First-principles data

| compound | system | functional | remark | result |
|---|---|---|---|---|
| P21/c monoclinic phase of Hf0.5Zr0.5O2 with Ti dopants occupying 6.25% of cation sites | epitaxially strained to the (111) plane of the polar phase at -1% biaxial strain, in its own lowest-energy orientation, single Hf15Zr15Ti2O64 SQS | LDA | not checked against measurements; the monoclinic phase is strongly distorted | tr(ε^S)/3 (static, relative) 23.3; low-frequency clamped dielectric constant normal to the film, long axis at about 55° and twofold axis at about 55° to the normal, normal within its acute angle 21.6; one third of the trace of the optical dielectric tensor 5.24; lowest principal clamped static permittivity ε^S 16.7; intermediate principal static dielectric constant at constant strain 22.8; largest principal static dielectric constant at fixed strain 30.5 |
| polar Pca2₁ phase of ZrO2 with 6.25 cat.% Sc and compensating vacancies on 1.56% of O sites | (001) thin film under +2% biaxial strain, one quasirandom Zr30Sc2O63 supercell | r2SCAN+rVV10 | not checked against measurements | tr(ε^S)/3 (static, relative) 27.1; out-of-plane static dielectric constant at fixed strain 29.0; one third of the trace of the optical dielectric tensor 4.99; static relative permittivity εr along the long axis a at constant strain 22.2; κ along b (static, fixed strain) 30.2; εc at fixed strain (static, polar axis) 29.0 |
| polar orthorhombic (Pca21) ZrO2 with Ge on 6.25% of the cation sites | (001) film at 0% biaxial strain, one quasi-random Zr30Ge2O64 cell | PBEsol | not checked against measurements | tr(ε^S)/3 (static, relative) 27.8; out-of-plane static dielectric constant at fixed strain 31.4; one third of the trace of the optical dielectric tensor 5.46; static relative permittivity εr along the long axis a at constant strain 21.6; κ along b (static, fixed strain) 30.5; εc at fixed strain (static, polar axis) 31.4 |
| MgO:Ca (rock salt, 4 Ca_Mg in 16 f.u.) | single SQS realization, relaxed to zero stress then held at constant strain, P1 symmetry, a ≤ b ≤ c in the pseudocubic frame, monodomain state at 0 K | r2SCAN+rVV10 with PBEsol's Born charges and ε∞ | this method missed its lab check; r2SCAN+rVV10 misses the rise in permittivity seen in real (Be,Mg)O films | average static dielectric constant 14.3; εa(0) 13.2; static κ along the b axis 14.2; total (ionic + electronic) dielectric constant in the c direction 15.6 |
| tetragonal (P42/nmc) phase of HfO2 doped with Nd on 6.25% of cation sites, with 1.56% of the O sites vacant for charge compensation | epitaxially strained to the (111) plane of the polar phase at -2% biaxial strain, in its own lowest-energy orientation, single Hf30Nd2O63 SQS | LDA | the same calculation in r2SCAN+rVV10 missed its lab check; the tetragonal cell is distorted, and is tetragonal only on average; linear only in small fields | tr(ε^S)/3 (static, relative) 30.5; out-of-plane static dielectric constant (constant strain, fourfold axis ~55° from the surface normal) 36.8; lowest principal clamped static permittivity ε^S 25.3; intermediate principal static dielectric constant at constant strain 26.4; largest principal static dielectric constant at fixed strain 39.8 |
| monoclinic (P21/c) Hf0.5Zr0.5O2 with Ti on 6.25% of the cation sites | stress-free, one quasi-random Hf15Zr15Ti2O64 cell | r2SCAN+rVV10 | - | tr(ε^S)/3 (static, relative) 19.7; lowest principal clamped static permittivity ε^S 15.7; intermediate principal static dielectric constant at constant strain 20.7; largest principal static dielectric constant at fixed strain 22.7 |
| NaCl-type SrO–BaO superlattice with (001) orientation | 3 and 1 cation planes in turn, stress-free, space group P4/mmm, pseudocubic axes a ≤ b, single domain at 0 K and fixed strain | PBEsol | not checked against measurements; a very soft mode makes the permittivity uncertain normal to the layers; functionals disagree over twofold along one direction | average static dielectric constant 51.6; static permittivity ε⊥ perpendicular to the layers 96.0; εa(0) 29.4; static κ along the b axis 29.4; total (ionic + electronic) dielectric constant in the c direction 96.0 |
| perovskite BaTiO3 with 1 Ti replaced by Si in a supercell of 8 formula units | stress-free, space group Cm, pseudocubic axes a ≤ b ≤ c, single domain at 0 K and fixed strain | PBEsol | the same calculation in r2SCAN+rVV10 missed its lab check; functionals give different space groups; the cell is polar, so this may be a frozen ferroelectric's response | average static dielectric constant 103; εa(0) 141; static κ along the b axis 141; total (ionic + electronic) dielectric constant in the c direction 26.8 |
| rutile TiO2 | (100) film at -1% biaxial strain, space group Pnnm, the ideal rutile cell's axes, single domain at 0 K and fixed strain | LDA | the same calculation in r2SCAN+rVV10 missed its lab check; undoped rutile TiO2 comes out much too soft | average static dielectric constant 186; through-thickness static relative permittivity 185; εa(0) 185; static κ along the b axis 140; total (ionic + electronic) dielectric constant in the c direction 231 |
| tetragonal (P42/nmc) Hf0.5Zr0.5O2 with Y on 6.25% of the cation sites, Sc on 6.25% of the cation sites and compensating vacancies on 3.12% of the O sites | stress-free, one quasi-random Hf14Zr14Y2Sc2O62 cell | PBEsol | the same calculation in r2SCAN+rVV10 missed its lab check; the tetragonal cell is distorted, and is tetragonal only on average | tr(ε^S)/3 (static, relative) 35.4; lowest principal clamped static permittivity ε^S 22.9; intermediate principal static dielectric constant at constant strain 38.1; largest principal static dielectric constant at fixed strain 45.2 |
| tetragonal (P42/nmc) phase of HfO2 doped with Zn on 9.38% of cation sites, with 4.69% of the O sites vacant for charge compensation | cell and ions relaxed to zero stress, single Hf29Zn3O61 SQS cell | LDA | the same calculation in r2SCAN+rVV10 missed its lab check; the tetragonal cell is distorted, and is tetragonal only on average | tr(ε^S)/3 (static, relative) 24.3; lowest principal clamped static permittivity ε^S 22.0; intermediate principal static dielectric constant at constant strain 24.6; largest principal static dielectric constant at fixed strain 26.2 |
| polar Pca2₁ phase of ZrO2 with 6.25 cat.% Lu and compensating vacancies on 1.56% of O sites | (111) thin film under 0% biaxial strain, one quasirandom Zr30Lu2O63 supercell | r2SCAN | not checked against measurements | tr(ε^S)/3 (static, relative) 25.6; out-of-plane static dielectric constant at fixed strain 25.3; one third of the trace of the optical dielectric tensor 4.95; static relative permittivity εr along the long axis a at constant strain 21.5; κ along b (static, fixed strain) 27.2; εc at fixed strain (static, polar axis) 28.3 |